DFT results

At the r2SCAN+rVV10 level, Cs4HfS4 (space group I-42m, no. 121) shows an electrons per atom (filled shells, Cs 5p) of 6.0, a band centre from the valence band top (filled shells, Cs 5p) of -7.82 eV, an electrons per atom (filled shells, Hf 5d) of 2.8, an electrons per atom (filled shells, S 3p) of 5.0 and a band centre from the valence band top (filled shells, S 3p) of -0.93 eV. According to r2SCAN+rVV10, C10H6N2S2 (space group C2/c, no. 15) has a bulk over shear modulus of 2.28, a longitudinal sound speed of 3.64 km/s, a transverse sound speed of 1.92 km/s, a mean sound speed of 2.14 km/s, a Debye temperature of 289 K and a minimum lattice thermal conductivity of 0.85 W/(m K). According to hybrid DFT (HSE06), Cs2H4Pt (space group P42/mnm, no. 136) has a calculated least direct gap of 4.43 eV, a calculated band gap with spin-orbit coupling of 4.09 eV and a calculated least direct gap with spin-orbit coupling of 4.13 eV. According to DFT (r2SCAN), B2Eu2LaN4 (space group Immm, no. 71) has a nearest neighbours (B–N) of 1.43 Å, a nearest neighbours (Eu–N) of 2.50 Å and a nearest neighbours (La–N) of 2.71 Å. At the r2SCAN+rVV10 level, Cl3InZn (space group P1, no. 1) shows a formation energy of -1.25 eV per atom. At the hybrid DFT (HSE06) level, AgF6KRh (space group P312, no. 149) shows a calculated band gap of 1.37 eV. According to DFT (r2SCAN), In2Pd4Y3 (space group C2/m, no. 12) has a plasma frequency of 3.64 eV, a rms Fermi velocity of 4.35 ×10⁵ m/s, a resistivity times mean free path of 17.8 ×10⁻¹⁶ Ω m², a lowest plasma frequency of 2.71 eV, a highest plasma frequency of 4.56 eV and a resistivity times mean free path along best axis of 12.8 ×10⁻¹⁶ Ω m². At the DFT (r2SCAN) level, ClLa2NO (space group C2/m, no. 12) shows an electron density of states mass of 3.4 m_e, an effective density of conduction states at 300 K of 1.6e+20 per cm³, a distance to the next conduction band of 0.66 eV, a hole mass of 2.2 m_e, a hole density of states mass of 4.6 m_e and an effective density of valence states at 300 K of 2.5e+20 per cm³. At the r2SCAN+U level, SrZnCo(PO4)2 (space group P-1) shows a field gradient Vzz (Sr) of -7.58 ×10²¹ V/m², a field gradient's asymmetry (Sr) of 0.65, a quadrupole coupling size (Sr) of 55.9 MHz, a highest NQR line (Sr) of 9.00 MHz, a field gradient Vzz (Zn) of -5.98 ×10²¹ V/m² and a field gradient's asymmetry (Zn) of 0.39. According to DFT (r2SCAN), Cd2Os(CN)6 (cadmium hexacyanoosmate(II)) (space group P-31m, no. 162) has an electrons per atom (filled shells, N 2p) of 3.9 and a band centre from the valence band top (filled shells, N 2p) of -3.65 eV. According to DFT (r2SCAN), CoRu3Zr4 (space group P4/mmm, no. 123) has an interband ε2 (3 eV) of 20 and an interband ε2 (5 eV) of 13. At the DFT (r2SCAN) level, BaPt2S4 (space group P21/m) shows a calculated least direct gap with spin-orbit coupling of 1.53 eV. At the r2SCAN+rVV10 level, Ba2P2Sc (space group Ibam, no. 72) shows an electrons per atom (filled shells, Ba 5p) of 6.0, a band centre from the Fermi level (filled shells, Ba 5p) of -14.52 eV, an electrons per atom (filled shells, Sc 3d) of 2.0, an electrons per atom (filled shells, P 3p) of 4.6 and a band centre from the Fermi level (filled shells, P 3p) of -2.92 eV. According to r2SCAN+rVV10, Br6LiPuTl (space group P-31c, no. 163) has a site moments (Pu) of 4.03 μB and a site moments (Br) of -0.04 μB. At the r2SCAN+rVV10 level, C15H17ClN2O (space group P-1, no. 2) shows an electron density of states mass of 10 m_e, an effective density of conduction states at 300 K of 8.4e+20 per cm³, a distance to the next conduction band of 0.04 eV, a hole mass of 4.2 m_e, a hole density of states mass of 5.0 m_e and an effective density of valence states at 300 K of 2.8e+20 per cm³. At the r2SCAN+rVV10 level, the 121Sb Mössbauer spectrum of Sb3Sr2Zn2 (space group C2/m, no. 12) shows a mean isomer shift against InSb of 0.93 mm/s. According to r2SCAN+rVV10, AgGaGe2Se6 (space group Cc, no. 9) has an electron mass (along b) of 0.98 m_e, an electron mass (at 4° from c) of 1.4 m_e and an electron mass (at 4° from the normal to the bc plane) of 1.9 m_e. At the DFT (r2SCAN) level, Mg6YZr (space group P-6m2, no. 187) shows an electrons outside the atoms per formula unit of 0.06. According to DFT (r2SCAN), Ba2LuTaO6 (space group Fm-3m) has a mean Bader basin volume (Ba) of 22.5 Å³, a mean Bader basin volume (Lu) of 11.3 Å³, a mean Bader basin volume (Ta) of 8.8 Å³ and a mean Bader basin volume (O) of 13.7 Å³. According to DFT (r2SCAN), Ag4Ca3Mg2 (space group C2/m, no. 12) has a states at the Fermi level per eV per atom of its element (Ca 3d) of 0.53 and a states at the Fermi level per eV per atom of its element (Ag 4d) of 0.028. According to DFT (r2SCAN), Ag2CuPt (space group P4mm, no. 99) (remark: metallic, and in good metals electrons carry most of the heat) has an electronic thermal conductivity by Wiedemann Franz at 300 K of 200 W/(m K), a bulk over shear modulus of 3.25, a longitudinal sound speed of 3.97 km/s, a transverse sound speed of 1.85 km/s, a mean sound speed of 2.09 km/s, a Debye temperature of 250 K and a minimum lattice thermal conductivity of 0.69 W/(m K). According to DFT (r2SCAN), Hf6NbSn2 (space group P-62m) has an absorption of a small sphere in water (400 to 700 nm) of 14 μm²/μm³ and an absorption of a small sphere in water (700 to 1350 nm) of 4.3 μm²/μm³. According to DFT (r2SCAN), La3SnZn (space group C2/m, no. 12) has a resistivity times mean free path along worst axis of 42.6 ×10⁻¹⁶ Ω m². According to DFT (r2SCAN), Ti3Fe4Zn (space group P4/mmm) has a volume of 13.5 Å³ per atom. At the DFT (r2SCAN) level, C6Cr23 (space group Fm-3m, no. 225) shows a mean Bader charge (Cr) of 0.45 e and a mean Bader charge (C) of -1.73 e. At the DFT (r2SCAN) level, CmPt2Sn (space group P63/mmc) shows a field gradient Vzz (Sn) of 17.1 ×10²¹ V/m² and a field gradient's asymmetry (Sn) of 0.00. At the DFT (r2SCAN) level, Nb3In (space group P4/mmm) shows an absorption of a small sphere in water (400 to 700 nm) of 11 μm²/μm³ and an absorption of a small sphere in water (700 to 1350 nm) of 3.5 μm²/μm³. At the r2SCAN shifted to the HSE06 gap level, chalcopyrite magnesium silicon nitride (space group I-42d, no. 122) shows a refractive index at 589 nm (across c) of 2.01 and a refractive index at 589 nm (along c) of 2.07. According to DFT (r2SCAN), NbNi9As2 (space group P4/mmm) has a magnetic moment of 0.16 μB per atom. According to DFT (r2SCAN), Si (elemental silicon) (space group P2221, no. 17) has an electron density of states mass of 0.36 m_e, an effective density of conduction states at 300 K of 5.4e+18 per cm³, a distance to the next conduction band of 1.11 eV, a hole mass of 0.56 m_e, a hole density of states mass of 0.59 m_e and an effective density of valence states at 300 K of 1.1e+19 per cm³. As measured, Si (Fd-3m) has a hole mass of 0.56 m_e (averaged mass). At the DFT (r2SCAN) level, SrMgF4 (strontium magnesium tetrafluoride) (space group P21/c, no. 14) shows a hole mass (along c) of 1.6 m_e. At the DFT (r2SCAN) level, Al9Co2Mg (space group P6/mmm, no. 191) shows a nearest neighbours (Co–Al) of 2.28 Å and a nearest neighbours (Mg–Al) of 3.41 Å.